Simulation summary

RPBE ΔSCF on r2SCAN+rVV10 geometries predicts that a Br atom (bonded to Ti, and to Ru of the surface; one of 2 alike) of intact adsorbed TiBr4 on bare Ru(0001) slab (adsorbed at a surface density of 0.99 × 10¹⁴ per cm²) (remark: not checked against measurements; partly dissociated, with a bond stretched by over 18%) has a core-level Br 3d5/2 binding-energy shift (relative to Br bonded to Ti in gaseous TiBr4, after adding the adsorbate-free surface's work function) of -1.95 eV. r2SCAN+rVV10//rev-vdW-DF2 gives CHCHCHCHC(a) → CHCHCHC(a) + CH(a), IrAl(110), Al/Ir termination (remark: the same calculation in rev-vdW-DF2 missed its lab check) an activation barrier from the adsorbed reactant of 1.23 eV. CCSD(T)//PBE0-D3(BJ) predicts that the gas-phase reaction TiCp(NMe2)3 + H2O → TiCp(NMe2)2(OH) + HNMe2 (remark: not checked against measurements; the barrier from the reactants' complex may be much higher) has an activation enthalpy at 298 K (one step, from separated reactants) of 24.8 kJ/mol. optB86b-vdW predicts that AbC CbA-stacked bilayer ZrSe₂ with antiparallel layer orientation (biaxial strain of -4%, stacking sequence read from the bottom up, capital letters denote anions) (remark: not checked against measurements; rough, as the gap is nearly or fully closed; sensitive to the choice of valence shells) has an energy relative to AbC AcB stacking of 65.72 meV per unit cell and an interlayer spacing between the facing atomic planes of 3.523 Å. transition-state theory on rev-vdW-DF2//r2SCAN+rVV10 (no better than guessing on published processes) gives the initial uptake of MoCl5 after the inhibitor 1,3-dimethylimidazol-2-ylidene (100 Pa; a full layer wherever it stays) on bare Mo(110) against amorphous Si₃N₄ having 4.3 NH₂ and 4.3 NH sites per nm² (precursor pressure of 10 Pa) (remark: this method missed its lab check on sticking probabilities; first steps on ideal surfaces, not a film's selectivity; one patch of a glass that a learned potential made; the slab has a lower form; this approach missed its lab check on selectivity; uptake on Mo(110) may be too high; uptake on Si3N4 may be too high) a log10 of the uptake rate on Mo(110) over that on Si3N4 (250 °C) of 0.0 and a log10 of the uptake rate on Mo(110) over that on Si3N4 (400 °C) of 0.5. r2SCAN on r2SCAN+rVV10 geometries predicts that As-doped 2H-MoS₂ (P63/mmc) with 2.08% of S sites substituted (7.7×10²⁰ cm⁻³) (layered crystal in bulk form, neutral dopant superlattice, r2SCAN+rVV10 cell parameters of the undoped host, SOC excluded) (remark: the same calculation in HSE06 missed its lab check) has an optical effective mass (undoped host with as many holes in rigid bands) of 0.858 m_e and a unscreened plasma energy (undoped host with as many holes in rigid bands) of 1.11 eV. RPBE predicts that a Co self-adatom on Co(0001) with 25 at.% Si in the outermost layer (remark: the added element's arrangement is assumed) has a distance to the nearest Co atom (at its lowest site) of 2.26 Å, a height above the clean surface's outermost atom (at its lowest site) of 1.61 Å, a Bader charge (at its lowest site) of -0.07 e and a magnitude of its Hirshfeld spin moment (at its lowest site) of 1.87 μB. harmonic transition-state theory on optB88-vdW//rev-vdW-DF2 gives Mo(C₆H₆)₂* → Mo(C₆H₆)* + C₆H₆* on Si-terminated tetragonal MoSi₂(112) (remark: the same calculation in rev-vdW-DF2 missed its lab check on barriers; the path may rise further; only an estimate, as no saddle converged) a log10 of the forward rate constant in s⁻¹ (200 °C) of -7.8, a log10 of the forward rate constant in s⁻¹ (300 °C) of -4.2, a log10 of the forward rate constant in s⁻¹ (400 °C) of -1.6, a log10 of the backward rate constant in s⁻¹ (300 °C, per site at unit coverages) of -30.1 and a log10 of the reaction probability per collision from the gas (300 °C) of -11.6. ωB97M-V//ωB97X-D3(BJ) predicts that the gas-phase ligand exchange SiBr4 + AlH3 → SiHBr3 + AlH2Br (remark: not checked against measurements) has a transition-state enthalpy at 298 K (relative to the separated reactants, singlet path, step 2 of 2) of 5.3 kJ/mol. PBEsol gives a single cobalt atom on the (100) face of palladium (remark: the same calculation in r2SCAN+rVV10 missed its lab check on barriers) a hopping diffusion barrier in the easiest direction of 1.094 eV and a barrier for exchange with a surface atom of 0.594 eV. ωB97X-D3(BJ) gives gaseous Rh(acac)2Cl (acac: acetylacetonate) a dipole moment of 1.88 D. PBEsol on rescaled r2SCAN geometries gives an unsupported (101) film with a thickness of 1.87 nm, made of CuAl₂ (copper dialuminide) (#140) (30 atomic planes, Al termination top and bottom, bulk-truncated d_12(Al–Cu) = 0.34 Å, 300 K, I ∥ [1-1-1]) (remark: not checked against measurements) a ballistic conductance per width (Fermi level shifted by -0.2 eV) of 14.0 G₀/nm, a ballistic conductance per width (Fermi level shifted by -0.1 eV) of 15.1 G₀/nm, a ballistic conductance per width (Fermi level shifted by +0.1 eV) of 14.4 G₀/nm and a ballistic conductance per width (Fermi level shifted by +0.2 eV) of 14.2 G₀/nm.